Simulation summary

Crystal	Symmetry	System	Theory	Result
LaNiSb	P6_3/mmc	compare: mixture	BEEF-vdW	energy of formation ΔE_f at the BEEF-vdW level -0.869 eV per atom; BEEF-vdW ensemble standard deviation of the formation energy 0.142 eV per atom; spread of ΔE = E − E(competing-phase mixture) 82 meV per atom; share of ensemble functionals that energetically favor it over the mixture of competing phases 64 %
MgSc3ZrN5	Cm	-	DFT-r2SCAN	shear modulus 158 GPa; elastic modulus 377 GPa
Ta5Hg	C2/m	-	DFT-r2SCAN	net magnetization 0.00 μ_B/atom
NiO3Sn	R32	-	DFT-HSE06	computed E_g 3.04 eV
O2Ti	P2_1/c	-	DFT-HSE06	net magnetization 0.00 μ_B/atom
Co4Ge2Si7Th7	Pm	-	DFT-r2SCAN	net magnetization 0.00 μ_B/atom
GeOsS	Pmn2_1	-	r2SCAN+rVV10	heat of formation -0.33 eV per atom
Y4Te4S	I4/m	(101) surface	DFT-r2SCAN	WF 3.62 eV